Simulation summary

IrAlF<sub>6</sub> (R-3), Ru<sub>Ir</sub>, 1 of 4 replaced by PBEsol+SOC (remark: doubtful) => net magnetic moment of the simulation cell (spin only) 0.180 μ_B, largest single-site spin moment (m<sub>max</sub>) 0.146 μ_B, largest absolute orbital contribution to an atom's magnetic moment 0.323 μ_B